Simulation summary

Within r²SCAN, a (010)-oriented orthorhombic ScAu₃ surface (Pmmn) (outermost layer ScAu, subsurface 2 Au) is found to have a work function Φ of 3.3 eV.

a (130)-oriented orthorhombic Zr₃GaN surface (Cmcm) (outermost layer Ga, subsurface Zr) was studied in r²SCAN, where its work function Φ equals 3.8 eV.

Within r²SCAN, a (111)-oriented C15 ZrMo₂ surface (outermost layer a half-occupied layer of Mo, subsurface Zr) is found to have a work function Φ of 3.1 eV.

Within r²SCAN, the (100) surface of Ta4WMn (P4/mmm) (ending in half a plane of Ta2W over Ta2Mn) is found to have a work function Φ of 3.5 eV.